Simulation summary

Calculations on KLiReBr6 (P-31c) with r2SCAN+rVV10 yield a field gradient Vzz (K) of -0.89 ×10²¹ V/m², a field gradient's asymmetry (K) of 0.00, a quadrupole coupling size (K) of 1.30 MHz, a highest NQR line (K) of 0.649 MHz, a field gradient Vzz (Li) of 0.012 ×10²¹ V/m² and a field gradient's asymmetry (Li) of 0.04.

With r2SCAN+rVV10, we obtain for Ag3HfS4 (P-43m) a nearest neighbours (Hf–S) of 2.40 Å and a nearest neighbours (Ag–S) of 2.55 Å.

With r²SCAN, we obtain for Sc3Nb (Pmm2) a net magnetic moment of 0.17 μB/atom.

With r²SCAN, we obtain for Rb2(HF)(BF4)F (Cm) a mean Bader charge (Rb) of 0.93 e, a mean Bader charge (B) of 2.52 e, a mean Bader charge (H) of 0.73 e and a mean Bader charge (F) of -0.85 e.

Calculations on LaSbOSe2 (P4/nmm) with r2SCAN+rVV10 yield a volume of 23.9 Å³/atom.

Calculations on Zr4CO (P2/m) with r²SCAN yield a log moment slope with log volume of -1.53 and a hydrostatic bulk modulus of 149 GPa.

With r²SCAN, we obtain for GdY3S6 (P2_1/m) a field gradient Vzz (Gd) of -3.73 ×10²¹ V/m², a field gradient's asymmetry (Gd) of 0.88, a quadrupole coupling size (Gd) of 115 MHz and a highest NQR line (Gd) of 64.2 MHz.

With r2SCAN+rVV10, we obtain for BaAg2GeSe3S (P1) a gap slope with pressure of -56.3 meV/GPa, a computed gap slope with log volume of 2.16 eV, a computed least direct gap slope with log volume of 2.16 eV and a hydrostatic bulk modulus of 38.4 GPa.

Calculations on MnHfTiO6 (P4_2nm) with r2SCAN+U yield a volume of 10.7 Å³/atom.

Calculations on Sr2Ag7Al3 (P2/m) with r²SCAN yield an electrons per atom (filled shells, Ag 4d) of 9.8, a band centre from the Fermi level (filled shells, Ag 4d) of -5.19 eV, an electrons per atom (filled shells, Al 3p) of 2.8 and a band centre from the Fermi level (filled shells, Al 3p) of -2.76 eV.

With r²SCAN, we obtain for TiPdIn (P6_3/mmc) a states at the Fermi level of 0.61 per eV per atom.

With r2SCAN+rVV10 shifted to the HSE06 gap, we obtain for gibbsite alumina trihydrate (P2_1/c) a refractive index at long wavelengths of 1.58, an electronic permittivity of 2.49, a refractive index at 589 nm of 1.59, a birefringence at long wavelengths of 0.010, a birefringence at 589 nm of 0.010 and a Abbe number of 90. In the lab, Al(OH)3 (P21/c) shows a refractive index of 1.566 (gibbsite, at 589 nm, single listed index) and a size of the birefringence of 0.023 (gibbsite, single crystal, at 589 nm, maximum birefringence).

Calculations on Ti6Al2Ge (P-62m) with r²SCAN yield a volume of 16.8 Å³/atom.

With r²SCAN, we obtain for ZnO (I4cm) a mean electron effective mass of 0.24 m_e. Measurements on ZnO (hexagonal (C6v), P63mc) find an electron mass of 0.28 m_e (single crystal).

With r2SCAN+U, we obtain for Mg6ZnVO8 (P4/mmm) an electron density of states mass of 0.37 m_e, an effective density of conduction states at 300 K of 5.7e+18 per cm³, a distance to the next conduction band of its spin of 2.06 eV, a hole mass of 5.6 m_e, a hole density of states mass of 6.8 m_e and an effective density of valence states at 300 K of 4.5e+20 per cm³.

With r²SCAN, we obtain for Rb3LaV2O8 (P2_1/m) an electrons per atom (filled shells, Rb 4p) of 6.0, a band centre from the valence band top (filled shells, Rb 4p) of -8.72 eV, an electrons per atom (filled shells, La 5d) of 1.1, a band centre from the valence band top (filled shells, La 5d) of -2.31 eV, an electrons per atom (filled shells, La 4f) of 0.2 and a band centre from the valence band top (filled shells, La 4f) of -1.37 eV.

Calculations on Zr6MoTe2 (P-62m) with r²SCAN yield a reflectance (450 nm) of 51 %, a reflectance (550 nm) of 52 %, a reflectance (633 nm) of 57 % and a reflectance (650 nm) of 57 %.

Calculations on La2CuSi3 (Fmmm) with r²SCAN yield a volume of 21.4 Å³/atom.

Calculations on BaNdMn2O6 (P4/mmm) with HSE06 (remark: 4f levels left out) yield a computed band gap of 0.00 eV.

Calculations on ScZrN2 (R-3m) with r²SCAN yield a quadrupole coupling size (Zr) of 2.28 MHz, a highest NQR line (Zr) of 0.685 MHz and a field gradient Vzz (N) of -0.01 ×10²¹ V/m².

With r2SCAN+rVV10, we obtain for KPbLaCl6 (P42nm) a field gradient Vzz (K) of 0.72 ×10²¹ V/m², a field gradient's asymmetry (K) of 0.38, a quadrupole coupling size (K) of 1.05 MHz, a highest NQR line (K) of 0.537 MHz, a field gradient Vzz (Pb) of 4.04 ×10²¹ V/m² and a field gradient's asymmetry (Pb) of 0.91.

Calculations on ScCo2BC (Cmcm) with r²SCAN yield a unscreened plasma energy of free electrons of 3.38 eV, a least unscreened plasma energy over polarisations of 3.05 eV, a lowest plasmon of 10.15 eV, a sunlight absorbed by an opaque piece of 44 %, a daylight through a 10 nm film of 22 % and a width of hyperbolic range of 0.00 eV.

With r²SCAN, we obtain for CaEu(OH)2I2 (Cm) a sizes of spin moments (with spin-orbit coupling, Eu) of 6.70 μB and a net spin moment (with spin-orbit coupling) of 6.98 μB per formula unit.

With r2SCAN+U, we obtain for K3UCl6 (P2_1/c) a site moments (U) of 2.72 μB.